Computed values

Formula; Case; Method; Remark; Result
gas-phase reaction ZrHCl3 → ZrCl3 + H; -; a collision-limit estimate on ωB97M-V//PBE0-D3(BJ); not checked against measurements; "log10 k∞ (s⁻¹), upper bound, 200 °C -15.5; log10 k∞ (s⁻¹), upper bound, 300 °C -9.9; log10 k∞ (s⁻¹), upper bound, 400 °C -6.1"
gas-phase reaction BF3(PMe3) → BF3 + PMe3; -; a collision-limit estimate on CCSD(T)//PBE0-D3(BJ); not checked against measurements; "log10 k∞ (s⁻¹), upper bound, 200 °C 11.7; log10 k∞ (s⁻¹), upper bound, 300 °C 12.8"
gas-phase reaction Ir(iPr-fmd)3 → Ir(iPr-fmd)2 + iPr-fmd; iPr-fmd: N,N'-diisopropylformamidinato; a collision-limit estimate on PBE0-D3(BJ); not checked against measurements; "log10 k∞ (s⁻¹), upper bound, 200 °C -7.6; log10 k∞ (s⁻¹), upper bound, 300 °C -2.3; log10 k∞ (s⁻¹), upper bound, 400 °C 1.5"
the gas-phase reaction Ta(NtBu)Me3 → Ta(NtBu)Me2 + Me; -; a collision-limit estimate on ωB97M(2)//PBE0-D3(BJ); not checked against measurements; "log10 k∞ (s⁻¹), upper bound, 200 °C -19.2; log10 k∞ (s⁻¹), upper bound, 300 °C -12.6; log10 k∞ (s⁻¹), upper bound, 400 °C -8.0"
gas-phase reaction P(OH)3 → P(OH)2 + OH; -; a collision-limit estimate on PBE0-D3(BJ); not checked against measurements; "log10 k∞ (s⁻¹), upper bound, 200 °C -28.2; log10 k∞ (s⁻¹), upper bound, 300 °C -20.0; log10 k∞ (s⁻¹), upper bound, 400 °C -14.3"
gas-phase reaction GeMe3(OAc) → GeMe3 + OAc; -; a collision-limit estimate on PBE0-D3(BJ); not checked against measurements; "log10 k∞ (s⁻¹), upper bound, 200 °C -25.7; log10 k∞ (s⁻¹), upper bound, 300 °C -17.8; log10 k∞ (s⁻¹), upper bound, 400 °C -12.2"
gas-phase reaction YCp2Ph → YCp2 + Ph; -; a collision-limit estimate on PBE0-D3(BJ); not checked against measurements; "log10 k∞ (s⁻¹), upper bound, 200 °C -17.4; log10 k∞ (s⁻¹), upper bound, 300 °C -11.0; log10 k∞ (s⁻¹), upper bound, 400 °C -6.5"
gas-phase reaction GeF4(OMe2) → GeF4 + Me2O; -; a collision-limit estimate on ωB97M-V//PBE0-D3(BJ); not checked against measurements; log10 k∞ (s⁻¹), upper bound, 200 °C 12.5
the gas-phase reaction [GeF2]2 → 2 GeF2; -; a collision-limit estimate on r2SCAN-D4//PBE0-D3(BJ); not checked against measurements; "log10 k∞ (s⁻¹), upper bound, 200 °C 7.4; log10 k∞ (s⁻¹), upper bound, 300 °C 9.2; log10 k∞ (s⁻¹), upper bound, 400 °C 10.5"
gas-phase reaction ReCp(CO)2(NCMe) → ReCp(CO)2 + MeCN; NCMe: acetonitrile; a collision-limit estimate on ωB97M-V//PBE0-D3(BJ); not checked against measurements; "log10 k∞ (s⁻¹), upper bound, 200 °C -0.7; log10 k∞ (s⁻¹), upper bound, 300 °C 2.5; log10 k∞ (s⁻¹), upper bound, 400 °C 4.8"
gas-phase reaction Ir(allyl)(CO)3 → Ir(allyl)(CO)2 + CO; -; a collision-limit estimate on ωB97M(2)//PBE0-D3(BJ); not checked against measurements; "log10 k∞ (s⁻¹), upper bound, 200 °C 9.5; log10 k∞ (s⁻¹), upper bound, 300 °C 11.0; log10 k∞ (s⁻¹), upper bound, 400 °C 12.0"
gas-phase reaction GaBr3(SMe2) → GaBr3 + Me2S; -; a collision-limit estimate on ωB97M-V//PBE0-D3(BJ); not checked against measurements; "log10 k∞ (s⁻¹), upper bound, 200 °C 6.6; log10 k∞ (s⁻¹), upper bound, 300 °C 8.6; log10 k∞ (s⁻¹), upper bound, 400 °C 10.1"
gas-phase reaction WO2F2 → WO2F + F; -; a collision-limit estimate on CCSD(T)//PBE0-D3(BJ); not checked against measurements; "log10 k∞ (s⁻¹), upper bound, 200 °C -45.9; log10 k∞ (s⁻¹), upper bound, 300 °C -34.8; log10 k∞ (s⁻¹), upper bound, 400 °C -27.0"
gas-phase reaction [ZnI2]2 → 2 ZnI2; -; a collision-limit estimate on r2SCAN-D4//PBE0-D3(BJ); not checked against measurements; "log10 k∞ (s⁻¹), upper bound, 200 °C 7.7; log10 k∞ (s⁻¹), upper bound, 300 °C 9.3; log10 k∞ (s⁻¹), upper bound, 400 °C 10.4"
gas-phase reaction InMe2(nBu) → InMe2 + nBu; -; a collision-limit estimate on PBE0-D3(BJ); not checked against measurements; "log10 k∞ (s⁻¹), upper bound, 200 °C -6.6; log10 k∞ (s⁻¹), upper bound, 300 °C -2.0; log10 k∞ (s⁻¹), upper bound, 400 °C 1.2"
gas-phase reaction HfCp(NH2)3 → HfCp(NH2)2 + NH2; -; a collision-limit estimate on CCSD(T)//PBE0-D3(BJ); not checked against measurements; "log10 k∞ (s⁻¹), upper bound, 200 °C -28.1; log10 k∞ (s⁻¹), upper bound, 300 °C -20.0; log10 k∞ (s⁻¹), upper bound, 400 °C -14.3"